First-principles data

e + TeCl$_{3}$ → Cl + TeCl$_{2}$+ + 2e (dissociative ionization, gas phase); ωB97M-V//ωB97X-D3(BJ) (remark: not checked against measurements); thermochemical threshold energy at 0 K: 10.35 eV
carbon (C) (space group Fd$\bar{3}$m), PKA on the C sublattice, bonded to 4 C, 184-atom cell at 0 K, kicked along [-1 -0.48 0.9], 16° from pointing at a bonded neighbour, on a line that passes 0.4 Å from the C atom 1.5 Å ahead, one trajectory after a recoil of 56.3 eV; r²SCAN molecular dynamics; kinetic energy of the struck atom (at 24.69 fs): 1.15 eV; kinetic energy of the struck atom (at 35.97 fs): 0.47 eV; kinetic energy of the struck atom (at 53.67 fs): 0.85 eV; kinetic energy of the struck atom (at 79.98 fs): 5.89 eV; kinetic energy of the struck atom (at 121.56 fs): 0.50 eV; kinetic energy of the struck atom (at 180.85 fs): 0.03 eV
a free-standing (010) film of 6 cation layers cut from polar orthorhombic (Pca21) ZrO2, polar axis c, with 2 × (O replaced by 2 F) on each face per 27 Å² cell; one-shot HSE06 on r²SCAN+rVV10 orbitals and geometries (remark: not checked against measurements); energy of the crystal that it was cut from relative to the bulk monoclinic (P21/c) phase: 62.4 meV per cation
Cu$_{2}$O(100) with 5.6×10¹⁴ cm⁻² bridging OH (copper native oxide model), reaction Mo(C6H6)2 → C12H11Mo* + H* (by C-H scission), 1.43 nm² cell; r²SCAN+rVV10 (remark: this method missed its lab check on barriers; a lower path may exist); activation barrier (from the adsorbed state): 1.64 eV
a-InGaO (In:Ga = 3:1), Ga atom (bonded to 5 O at 1.90 to 1.98 Å), defect-free, quenched sample 2; r²SCAN with semicore states (remark: such values missed their lab check; a learned potential made the glass); quadrupole coupling C_Q of ⁷¹Ga: 13.4 MHz
the gas-phase reaction MoCl4(PMe3)2 + NH3 → MoCl3(NH2)(PMe3)2 + HCl; transition-state theory on PBE0-D3(BJ) (remark: not checked against measurements; the saddle lies below the separated products; a lower saddle may have been missed; the barrier from the reactants' complex may be much higher); log10 of the rate per molecule in s⁻¹ under 100 Pa of the co-reactant (200 °C): -4.0; log10 of the rate per molecule in s⁻¹ under 100 Pa of the co-reactant (300 °C): -3.1; log10 of the rate per molecule in s⁻¹ under 100 Pa of the co-reactant (400 °C): -2.4
non-crystalline InGaZnO$_{4}$ carrying 6.9 OH per nm² of surface, Al atom (bonded to 3 Cl, and to O of the surface) of intact adsorbed AlCl3, coverage 0.86 per nm²; r²SCAN on r²SCAN+rVV10 geometries (remark: one small patch, and a learned potential made the glass; the surface is metastable, as it has a lower form; a bond of the surface opens); Bader charge of Al (ground state): 2.41 e; Bader charge of Al (with the core hole, counting its charge): 2.65 e; adsorbate's gain of Bader electrons with the core hole (which overstates the charge transfer): 0.23
N_O defect in a-In-Ga-Zn-O with a cation ratio of In:Ga:Zn = 2:1:2, at an O site originally bonded to Zn at 1.88 Å, Ga at 2.07 Å, In at 2.16 Å, In at 2.34 Å; DD-PBE0 (remark: a learned potential made the glass; not checked against measurements, and a related check on crystals missed; a single hole may be bound too weakly; one site in one model); transition level below conduction band (+1/0): 1.01 eV; transition level below conduction band (0/-1): 1.13 eV; transition level above valence band (+1/0): 2.08 eV; transition level above valence band (0/-1): 1.96 eV
the aqueous cleavage of the Si-O bond of Si(OSiH3)(OH)2-OSiH3 (a cluster model of SiO2) by H2O2 (keeping its O-O bond), 3 further explicit waters, etchant at 1 mol/L, associative path; LC-ωPBE-D3(BJ)/SMD//B3LYP-D4 (remark: this method missed its lab check); Gibbs energy barrier at 25 °C (largest rise from the reactants or any minimum reached first): 87.7 kJ/mol; log10 of the Eyring rate per bond in s⁻¹ (25 °C, 1 mol/L of etchant): -2.6
N* on Si-terminated tetragonal MoSi$_{2}$(112); rev-vdW-DF2 (remark: the surface itself rearranges); net Bader charge on the adsorbate: -1.97 e; work function change on adsorption (one adsorbate per 1.24 nm²): 0.04 eV; highest harmonic wavenumber of the adsorbate: 765 cm-1
hydrogenated amorphous silicon carbonitride (SiCN:H) with 39% H (modelled as Si36N22C28H54), one CO2 molecule, at one cell's lowest site, centred 1.87 Å from the nearest atom of the undisturbed glass, closest contact O to H 2.57 Å, at rest; r²SCAN+rVV10 (remark: the glass is a bond-switching model; for the intact gas, which may also react with the glass); Bader charge of the molecule: -0.03 e; longest bond length in the molecule: 1.171 Å; largest displacement of an atom of the glass: 0.95 Å; strain energy of the glass: 0.09 eV
β-ZrF4(100), reaction Zr* + 4 F* + 2 HCOOH(g) → Zr vacancy + ZrF2(HCOO)2(g) + 2 HF(g) at a top Zr atom (originally bonded to 6 F), 1.54 nm² cell; rev-vdW-DF2//r²SCAN+rVV10 (remark: r2SCAN+rVV10 missed its lab check on which materials etch); overall reaction energy per atom removed: 3.09 eV
corundum-type gallium sesquioxide, zirconium incorporated on the gallium sublattice (ZrGa), charge +1, no free-carrier scattering, averaged over directions; HSE06 (partly with r²SCAN force constants) + T-matrix and Boltzmann transport (remark: the same calculation in r2SCAN missed its lab check on dopants that give free carriers; the defect's scattering is probably a little low); threshold defect concentration (lowering the lattice thermal conductivity at 300 K by 10%): 1.8e+20 cm⁻³
CaF2-type cobalt disilicide, gallium–vacancy defect pair (GaCo–VCo), in the lowest form on its migration path; PBEsol (remark: not checked against measurements); lowest principal value of the elastic dipole (positive if it expands the crystal): 4.6 eV; middle principal value of the elastic dipole (positive if it expands the crystal): 7.1 eV; highest principal value of the elastic dipole (positive if it expands the crystal): 7.5 eV
the aqueous cleavage of the Si-N bond of Si(NH2)F2-NHSiH3 (a cluster model of silicon nitride) by water (helped by H3PO4), 3 further explicit waters, etchant at 1 mol/L, an alternative to the lowest path found, associative path; ωB97M-V/C-PCM//B3LYP-D4 (remark: this method missed its lab check; ωB97M-V's Si-N barriers are far below those from measured etch rates); Gibbs energy barrier at 25 °C (largest rise from the reactants or any minimum reached first): 59.1 kJ/mol
two-atom system of uncharged In and Hf in free space, lowest electronic state found, the interaction energy over the bare nuclei's repulsion; scalar-relativistic r²SCAN (remark: not checked against measurements); screening function (0.4 Å apart): 0.0620; screening function (0.45 Å apart): 0.0481; screening function (0.5 Å apart): 0.0377; screening function (0.6 Å apart): 0.0244; screening function (0.7 Å apart): 0.0163; screening function (0.8 Å apart): 0.0109
electron-attachment-induced NH$_{2}$ loss from gas-phase SnH$_{2}$(NH$_{2}$) giving SnH$_{2}$⁻; PBE0-D3(BJ)//ωB97X-D3(BJ) (remark: not checked against measurements); thermochemical threshold energy at 0 K: 0.87 eV
SiI$_{2}$OC(CH$_{3}$)(CHC(CH$_{3}$)(O)) on the Si-terminated PtSi(011) surface (b < a < c); r²SCAN+rVV10//rev-vdW-DF2 (remark: the same calculation in rev-vdW-DF2 missed its lab check); formation energy (against CH4(g), H2O(g), SiH4(g), HI(g) and H2(g)): 0.38 eV
a-GaZnO (Ga:Zn = 1:5), O atom (bonded to 1 Ga and 3 Zn; 3.85 Å from the defect) at an O vacancy (charge 0; the missing O was bonded to 1 Ga and 2 Zn; nearest metals Ga at 1.6 Å, Zn at 1.7 Å, Zn at 2.4 Å, Zn at 2.8 Å and Zn at 2.8 Å); r2SCAN (remark: such values missed their lab check; a learned potential made the glass); quadrupole coupling C_Q of ¹⁷O: -3.02 MHz; field-gradient asymmetry η: 0.25
gas-phase reaction CH3CH2I → C2H4 + HI; ωB97M-V//PBE0-D3(BJ) (remark: this method missed its lab check on main-group barriers); activation enthalpy at 298 K (one step): 228.4 kJ/mol
amorphous In-Ga-Zn oxide (In:Ga:Zn = 4:1:1), O atom (bonded to 2 In and 1 Ga at 1.90 to 2.19 Å), defect-free, quenched sample 2; HSE06 on r²SCAN geometries (remark: such values missed their lab check; a learned potential made the glass); quadrupole coupling C_Q of ¹⁷O: 4.70 MHz
clean W(110), (cyclopentadienyl)tris(dimethylamido)hafnium adsorbed on a full inhibitor layer of iodoethane (bound by EtI → C2H4* + I* + ½ H2; 2.7 per nm²), 1.48 nm² cell; optB88-vdW//r²SCAN+rVV10 (remark: not checked against measurements); molecular adsorption energy (negative if bound): -0.92 eV
C-loss channel forming CH⁻ in DEA to gaseous C$_{2}$H, parent molecule: ethynyl radical; PBE0-D3(BJ)//ωB97X-D3(BJ) (remark: not checked against measurements); thermochemical threshold energy at 0 K: 6.34 eV
amorphous indium gallium zinc oxide with an atomic ratio of In:Ga:Zn = 2:1:1, In atom (bonded to 5 O; 3.18 Å from the defect) at interstitial H (charge -1; as a hydroxyl; nearest metals Zn at 2.3 Å, In at 2.6 Å, In at 2.7 Å, In at 3.0 Å and In at 3.0 Å); HSE06 on r²SCAN geometries (remark: such values missed their lab check, which had only other elements; a learned potential made the glass; it may ionize in a larger cell; metals trap two of the electrons, and in HSE06 such forms are almost never as stable as charge +1); quadrupole coupling C_Q of ¹¹⁵In: 237 MHz
two-atom system of uncharged Sn and Ta in free space, lowest electronic state found, classical scattering by the repulsive part of the potential, by centre-of-mass energy; scalar-relativistic PBE0 (remark: not checked against measurements); momentum-transfer cross section (at 100 eV): 5.54 Å²; momentum-transfer cross section (at 300 eV): 3.57 Å²; momentum-transfer cross section (at 1000 eV): 2.05 Å²; momentum-transfer cross section (at 3000 eV): 1.15 Å²
[In(C$_{2}$H$_{8}$N$_{2}$)(H$_{2}$O)$_{4}$]³⁺ complex in water, octahedral, singlet, ligand bound by 2 amine N; ligand, in any protonation state: ethylenediamine; ωB97M-V/SMD//B3LYP-D4 with no outer waters; intrinsic atomic orbital charge on In: 1.67 e; intrinsic atomic orbital charge on the ethylenediamine ligand: 0.57 e; mean intrinsic atomic orbital charge per water ligand: 0.19 e; intrinsic atomic orbital charge on the most positive H: 0.447 e
reaction In(NCO)$_{3}$(g) + e⁻ → In(NCO)$_{2}$⁺(g) + NCO(g) + 2e⁻; B2GP-PLYP-D3(BJ)//ωB97X-D3(BJ) (remark: not checked against measurements); thermochemical threshold energy at 0 K: 11.75 eV
a-Si$_{3}$N$_{4}$, one Ar atom, at one cell's bottleneck, in a ring of 6 Si and 6 N atoms, centred 1.3 Å from the nearest atom of the undisturbed glass, closest contact Ar to Si 2.24 Å, at the transition state; r²SCAN+rVV10 (remark: a learned potential made the glass; bonds of the glass change; a lower path may be missing); harmonic wavenumber of the guest with the glass held still (highest mode): 420 cm-1; harmonic wavenumber of the guest with the glass held still (2nd highest mode): 320 cm-1
gas-phase reaction Ti(CH3CH(CH3)O)4 → Ti(CH3CH(CH3)O)3(CH3) + CH3CHO; optB88-vdW//PBE0-D3(BJ) (remark: not checked against measurements); reaction enthalpy at 298 K: 186.8 kJ/mol
SiOCN (amorphous, 11 at% H, model formula Si$_{40}$O$_{40}$N$_{18}$C$_{10}$H$_{14}$), reaction Si-N + H2O → Si-OH + H-N of one molecule with one Si-N bond, at one 1.76 Å bond picked as typical, with the attacked Si bonded to 2 O and 2 N, and the leaving N to 3 Si at angles of 119° and 124° to the bond; r²SCAN+rVV10 (remark: not checked against measurements; the glass is a bond-switching model; includes a lasting rearrangement of the glass); energy of the molecule beside the bond before it reacts (relative to the free gas and the empty glass): -0.64 eV
niobium trialuminide (Al$_{3}$Nb) (space group I4/mmm), niobium-on-aluminum antisite (NbAl), site of multiplicity 4 and symmetry -4m2, D022 structure; r²SCAN + dilute-defect thermodynamics with r²SCAN vibrations (remark: not checked against measurements); log10 of the equilibrium concentration per lattice site at 400 °C (stoichiometric crystal): -17.9; log10 of the equilibrium concentration per lattice site at 400 °C (0.2 at.% excess Al): -32.3; log10 of the equilibrium concentration per lattice site at 400 °C (0.2 at.% excess Nb): -7.1
V_O near the interfaces of SiO$_{2}$ on polar-terminated GaN, 2.5 Å into the amorphous SiO2 from interface 1, the Ga face, (0001), of GaN against SiO2, at a site bonded to 2 Si; HSE06 (remark: one site in one model); net spin moment (charge state 0): 0.00 μB; shortest distance across the vacancy, Si-Si (charge state 0): 2.37 Å